- baddeleyite-type hafnium dioxide, oxygen–titanium defect pair (O_{i}–Ti_{Hf}), in its lowest form at each charge: DD-r2SCAN (remark: not checked against measurements) lowest principal value of the elastic dipole (positive if it expands the crystal) (charge 0) -9.0 eV, middle principal value of the elastic dipole (positive if it expands the crystal) (charge 0) -4.2 eV, highest principal value of the elastic dipole (positive if it expands the crystal) (charge 0) -1.3 eV
- gaseous C2F3Cl, name: chlorotrifluoroethylene: B2GP-PLYP-D3(BJ)//ωB97X-D3(BJ) (remark: not checked against measurements) anion vertical detachment energy 3.03 eV
- wurtzite-structure Ga0.75Sc0.25N with 16.7% of its cation sites occupied by Y, stress-free, one quasi-random Ga28Sc12Y8N48 cell: r2SCAN+rVV10 mean Born effective charge of N (perpendicular to c) -2.89 e, mean Born effective charge of N (along c) -3.05 e
- clean (2×4)-reconstructed (001) surface of InP with mixed dimers, reaction GaCH3(g) → GaCH3* (adsorption of a growth species), 2.77 nm² cell: ωB97M-V//r2SCAN+rVV10 (remark: not checked against measurements; a bond of the slab itself opens) adsorption energy (negative if bound) -1.72 eV
- clean (0001) surface of ruthenium, reaction HfCpCl3 → C5H4Cl3Hf* + H* (by C-H scission; HfCpCl3 = trichloro(cyclopentadienyl)hafnium) at a full inhibitor layer of butanethiol (bound by BuSH → C4H9S* + ½ H2; 5.7 per nm²), less one molecule per cell,, 1.57 nm² cell: optB88-vdW//r2SCAN+rVV10 (remark: not checked against measurements; an unconfirmed saddle) transition-state energy (relative to the separated reactants) 0.68 eV, activation barrier (from the adsorbed state) 1.40 eV, shift of the transition-state energy by the inhibitor (inhibited less uninhibited surface, each at its best site) 2.40 eV
- low-density non-crystalline InGaZnO4 (mass density 4.75 g/cm³), O atom (bonded to 2 In and 1 Ga; 3.14 Å from the defect) at interstitial H (charge -1; as a hydroxyl; nearest metals Zn at 2.5 Å, In at 2.9 Å, Ga at 3.3 Å, Ga at 3.4 Å and Zn at 3.6 Å): r2SCAN (remark: not checked against measurements; a learned potential made the glass; it may ionize in a larger cell; metals trap two of the electrons, and in HSE06 such forms are almost never as stable as charge +1; without the cell's charged background, about 0.2 eV higher per unit of positive charge; with the core hole its sign may differ) initial-state O 1s binding-energy shift (relative to its element's mean in the defect-free film) -0.33 eV, initial-state O 1s binding-energy shift (relative to the same atom without the defect) -0.46 eV
- H/Cu(110) with 1.4 H atoms nm⁻² adsorbed on the originally clean surface, reaction 1/2 H2(g) → H(surface), 0.72 nm² cell: RPBE//r2SCAN+rVV10 (remark: r2SCAN+rVV10 missed its lab check) mean reaction energy (from zero up to this coverage) 0.02 eV
- titanium silicocarbide [P6_3/mmc], copper at the carbon position (Cu_{C}): r2SCAN (remark: not checked against measurements) solution energy (against bulk Cu and diamond) 5.00 eV